{"formula": "an SnS-type monolayer of SiTe", "case": "relaxed from a polar start", "xc": "r²SCAN+rVV10", "remark": "not checked against measurements; another form is lower than the polar one", "minimum bond length d(Si–Te) for Si in 5-fold coordination [angstrom]": 2.63, "d_max(Si–Te) for 5-coordinated Si [angstrom]": 3.25}